Simulation summary

1. cubic Co4FeZr in F-43m: LDA average DOS within approximately ±0.2 eV of the Fermi level 1.176 states/eV per atom, spin polarization ratio near the Fermi energy -53.05 %, max. atomic spin moment ms 2.715 μ_B, spin-orbit-induced magnetic anisotropy energy (positive for an easy axis) 0.000 meV atom⁻¹, MAE density (easy axis if positive) 0.000 MJ/m³, orbital moment of the most magnetic element 0.071 μ_B